rhombohedral Mn$_{2}$SiC [R-3m, #166] by r2SCAN => theoretical smallest direct gap 0.95 eV
orthorhombic PtNi$_{2}$O$_{4}$ [P222$_{1}$, #17] by r2SCAN+U => theoretical smallest direct gap 1.95 eV
patrónite (vanadium tetrasulfide) by HSE06 => theoretical smallest direct gap 2.63 eV [lab value: band gap = 1.0 eV (approximate)]
monoclinic yttrium disulfide (YS$_{2}$) [P2$_{1}$/c, #14] by HSE06 => theoretical smallest direct gap 3.42 eV
Sc2Ge2N4Se [Amm2] by r2SCAN+rVV10 => theoretical smallest direct gap 1.71 eV
LiNO3 [P4_332, #212] by HSE06 => theoretical smallest direct gap 5.92 eV
Bi4B18SeS17 [P-3m1] by HSE06 => theoretical smallest direct gap 0.56 eV
TiK2Rb2SiF12 [R-3m] by HSE06 => theoretical smallest direct gap 7.11 eV